Calculated properties

r2SCAN+rVV10 run on PrHgSn2 (space group P4/mmm, no. 123), H interstitial (remark: 4f moments left out) finished: H–host binding energy for a single guest atom = -0.59 eV, ΔV on adding one H atom = 5.2 Å³, difference in total cell magnetic moment (with minus without one interstitial H atom) = 0.00 Bohr magnetons
r2SCAN meta-GGA run on TmCu4Be (space group R3m, no. 160), H interstitial (remark: 4f moments left out) finished: H–host binding energy for a single guest atom = 0.04 eV, ΔV on adding one H atom = 2.2 Å³, difference in total cell magnetic moment (with minus without one interstitial H atom) = 0.00 Bohr magnetons
r2SCAN meta-GGA run on RuO3 (space group P6322, no. 182), H interstitial finished: H–host binding energy for a single guest atom = 1.82 eV, ΔV on adding one H atom = 2.2 Å³, difference in total cell magnetic moment (with minus without one interstitial H atom) = 0.00 Bohr magnetons
r2SCAN meta-GGA run on PdSbTe (space group P213), interstitial H finished: H–host binding energy for a single guest atom = -0.72 eV, ΔV on adding one H atom = 10.9 Å³, difference in total cell magnetic moment (with minus without one interstitial H atom) = 0.00 Bohr magnetons
r2SCAN meta-GGA run on TbTiP (space group P4/nmm, no. 129), H interstitial (remark: 4f moments left out) finished: H–host binding energy for a single guest atom = 0.97 eV, ΔV on adding one H atom = 2.8 Å³, difference in total cell magnetic moment (with minus without one interstitial H atom) = -0.71 Bohr magnetons
r2SCAN meta-GGA run on Sr4Ta2O9 (space group P-3c1), interstitial H finished: H–host binding energy for a single guest atom = -1.94 eV, ΔV on adding one H atom = 5.3 Å³, difference in total cell magnetic moment (with minus without one interstitial H atom) = 1 Bohr magnetons
r2SCAN meta-GGA run on V5SiC2 (space group I4/mcm, no. 140), H interstitial finished: H–host binding energy for a single guest atom = 0.29 eV, ΔV on adding one H atom = 1.5 Å³, difference in total cell magnetic moment (with minus without one interstitial H atom) = 0.00 Bohr magnetons
revTPSS run on TaNbC (space group P3m1, no. 156), H interstitial (remark: in a cell of 9 atoms) finished: H–host binding energy for a single guest atom = 0.44 eV, ΔV on adding one H atom = 2.2 Å³
r2SCAN meta-GGA run on BaMg3Ga2 (space group C2/m), interstitial H finished: H–host binding energy for a single guest atom = 0.22 eV, ΔV on adding one H atom = 0.7 Å³, difference in total cell magnetic moment (with minus without one interstitial H atom) = 0.00 Bohr magnetons
r2SCAN meta-GGA run on ScZr3N (space group Pm-3m), interstitial H finished: H–host binding energy for a single guest atom = 0.71 eV, ΔV on adding one H atom = 0.6 Å³, difference in total cell magnetic moment (with minus without one interstitial H atom) = 0.00 Bohr magnetons
r2SCAN meta-GGA run on Sc3Ni2In4 (space group P-6, no. 174), H interstitial finished: H–host binding energy for a single guest atom = 0.73 eV, ΔV on adding one H atom = 1.9 Å³, difference in total cell magnetic moment (with minus without one interstitial H atom) = 0.00 Bohr magnetons
DFT (PBEsol) run on Ta3AlC (space group Cmcm, no. 63), H interstitial finished: H–host binding energy for a single guest atom = 0.30 eV, ΔV on adding one H atom = 1.4 Å³, difference in total cell magnetic moment (with minus without one interstitial H atom) = 0.00 Bohr magnetons
r2SCAN meta-GGA run on Zr5CN4 (space group R-3m, no. 166), H interstitial finished: H–host binding energy for a single guest atom = -1.36 eV, ΔV on adding one H atom = 2.4 Å³, difference in total cell magnetic moment (with minus without one interstitial H atom) = 0.00 Bohr magnetons
r2SCAN meta-GGA run on Gd3Ga5O12 (space group Ia-3d), interstitial H (remark: may include the filling of a band) finished: H–host binding energy for a single guest atom = -2.39 eV
r2SCAN meta-GGA run on ScCu4In (space group F-43m, no. 216), H interstitial finished: H–host binding energy for a single guest atom = -0.74 eV, ΔV on adding one H atom = 4.6 Å³, difference in total cell magnetic moment (with minus without one interstitial H atom) = 0.00 Bohr magnetons
r2SCAN meta-GGA run on Ti8GeSi7 (space group P-1), interstitial H finished: H–host binding energy for a single guest atom = -0.21 eV, ΔV on adding one H atom = 1.0 Å³, difference in total cell magnetic moment (with minus without one interstitial H atom) = 0.00 Bohr magnetons
r2SCAN+rVV10 run on Zr5CuBi3 (space group P63/mcm, no. 193), H interstitial finished: H–host binding energy for a single guest atom = 0.32 eV, ΔV on adding one H atom = 2.5 Å³, difference in total cell magnetic moment (with minus without one interstitial H atom) = 0.00 Bohr magnetons
r2SCAN meta-GGA run on Sc3GaN (space group Pm-3m, no. 221), H interstitial finished: H–host binding energy for a single guest atom = -0.22 eV, ΔV on adding one H atom = 0.9 Å³, difference in total cell magnetic moment (with minus without one interstitial H atom) = 0.00 Bohr magnetons
r2SCAN meta-GGA run on Sr3Sn5 (space group Cmcm, no. 63), H interstitial finished: H–host binding energy for a single guest atom = -0.11 eV, ΔV on adding one H atom = 3.1 Å³, difference in total cell magnetic moment (with minus without one interstitial H atom) = 0.00 Bohr magnetons
r2SCAN meta-GGA run on Ta2V2C3 (space group C2/m, no. 12), H interstitial finished: H–host binding energy for a single guest atom = 0.13 eV, ΔV on adding one H atom = 1.5 Å³, difference in total cell magnetic moment (with minus without one interstitial H atom) = 0.00 Bohr magnetons
r2SCAN meta-GGA run on D03 Ta3W, H interstitial finished: H–host binding energy for a single guest atom = 0.31 eV, ΔV on adding one H atom = 2.8 Å³, difference in total cell magnetic moment (with minus without one interstitial H atom) = 0.00 Bohr magnetons
r2SCAN meta-GGA run on AlTaO4 (space group C2/m, no. 12), H interstitial finished: H–host binding energy for a single guest atom = -1.83 eV, ΔV on adding one H atom = 3.3 Å³, difference in total cell magnetic moment (with minus without one interstitial H atom) = 1 Bohr magnetons
r2SCAN meta-GGA run on Sr7Ag3 (space group P63mc), interstitial H finished: H–host binding energy for a single guest atom = 0.93 eV, ΔV on adding one H atom = -3.2 Å³
r2SCAN meta-GGA run on Pd7SnP2 (space group I4/mmm, no. 139), H interstitial (remark: in a cell of 20 atoms) finished: H–host binding energy for a single guest atom = -0.64 eV, ΔV on adding one H atom = 5.1 Å³
r2SCAN meta-GGA run on RuSi2 (space group Cmce, no. 64), H interstitial (remark: may include the filling of a band) finished: H–host binding energy for a single guest atom = -1.24 eV
r2SCAN meta-GGA run on Mg5Ga2 (space group Ibam, no. 72), H interstitial (remark: in a cell of 14 atoms) finished: H–host binding energy for a single guest atom = -0.36 eV, ΔV on adding one H atom = 4.0 Å³
r2SCAN+rVV10 run on CaTlBi2 (space group P4/mmm, no. 123), H interstitial finished: H–host binding energy for a single guest atom = -0.85 eV, ΔV on adding one H atom = 6.1 Å³, difference in total cell magnetic moment (with minus without one interstitial H atom) = 0.00 Bohr magnetons
r2SCAN meta-GGA run on Nb2AlB6 (space group P6/mmm, no. 191), H interstitial finished: H–host binding energy for a single guest atom = -2.26 eV, ΔV on adding one H atom = 4.3 Å³, difference in total cell magnetic moment (with minus without one interstitial H atom) = 0.00 Bohr magnetons
r2SCAN meta-GGA run on Ni5Si2 (space group Cccm), interstitial H finished: H–host binding energy for a single guest atom = -0.01 eV, ΔV on adding one H atom = 2.1 Å³, difference in total cell magnetic moment (with minus without one interstitial H atom) = 0.00 Bohr magnetons
r2SCAN meta-GGA run on Sr2Ni5Cu12 (space group R-3m, no. 166), H interstitial finished: H–host binding energy for a single guest atom = 0.06 eV, ΔV on adding one H atom = 3.3 Å³, difference in total cell magnetic moment (with minus without one interstitial H atom) = 0.16 Bohr magnetons
r2SCAN meta-GGA run on LiGdCu4 (space group F-43m, no. 216), H interstitial finished: H–host binding energy for a single guest atom = 0.17 eV, ΔV on adding one H atom = 3.3 Å³, difference in total cell magnetic moment (with minus without one interstitial H atom) = 0.01 Bohr magnetons
r2SCAN meta-GGA run on Ho2FeAl8 (space group P4/mmm, no. 123), H interstitial (remark: in a cell of 22 atoms) finished: H–host binding energy for a single guest atom = -0.10 eV, ΔV on adding one H atom = 0.2 Å³